Computed values

Task: estimate the DFT (PBEsol) result for the (110) surface plane of In2TeS (space group Pmn2_1) (film thickness 9.4 Å).
Answer: CBM depth below vacuum 4.24 eV

Task: estimate the DFT (PBEsol) result for the (010) surface plane of HgBa2O2Br2 (space group C2/m) (film thickness 4.2 Å).
Answer: CBM depth below vacuum 2.39 eV

Task: estimate the DFT (PBEsol) result for the (100) surface plane of AgYSe2 (space group P-42_1m) (film thickness 13.2 Å).
Answer: CBM depth below vacuum 4.61 eV

Task: estimate the HSE12s result for a 2D slab of Mo3S3SeTe2 (space group Cm) (2-layer) (remark: doubtful).
Answer: CBM depth below vacuum 3.41 eV

Q: What does PBEsol+U give for the (10-10) surface of α-UO3 (space group P-3m1) (9.8 Å film)?
A: The CBM depth below vacuum is 5.33 eV.

Task: estimate the DFT (PBEsol) result for the (11-20) surface plane of magnesium zirconate (space group R-3) (film thickness 5.3 Å).
Answer: CBM depth below vacuum 2.75 eV

Task: estimate the PBEsol+D3(BJ) result for a 2D slab of SbInSeTe2 (space group R3m) (1L) (remark: doubtful).
Answer: CBM depth below vacuum 4.14 eV

Task: estimate the DFT (PBEsol) result for the (010) surface plane of MgBaS2 (space group Pmmn) (film thickness 12.5 Å).
Answer: CBM depth below vacuum 2.67 eV

Task: estimate the DFT (PBEsol) result for the (101) surface plane of AlTlPo2 (space group I4/mcm) (film thickness 8.1 Å).
Answer: CBM depth below vacuum 3.64 eV

Task: estimate the HSE06+D3 result for a sheet of Hf2ZrTiSe8 (space group P2/m) (2 layers).
Answer: CBM depth below vacuum 5.10 eV

Q: What does optPBE-vdW give for a film with its surfaces parallel to the (11-20) planes of Al3GaP3As (thickness ≈ 10 Å, indices referred to the ordered cell)?
A: The CBM depth below vacuum is 4.08 eV.

Task: estimate the SOGGA result for the (11-20) surface plane of Pb2SeTe (space group R3m) (film thickness 4.3 Å).
Answer: CBM depth below vacuum 3.62 eV

Task: estimate the DFT (LDA) result for the (10-10) surface of In2S (space group P31m) (5.7 Å film).
Answer: CBM depth below vacuum 3.80 eV

Q: What does r2SCAN+rVV10+SOC give for the (010) surface plane of CdMg5S6 (space group C2/m) (film thickness 16.6 Å)?
A: The CBM depth below vacuum is 3.20 eV.

Q: What does rev-vdW-DF2 give for the (110) surface of Ba2Se3 (space group I41md) (8.6 Å film)?
A: The CBM depth below vacuum is 3.12 eV.

Q: What does HISS give for the (001) surface plane of Ti2ScKO6 (space group C2/c) (film thickness 8.8 Å)?
A: The CBM depth below vacuum is 1.75 eV.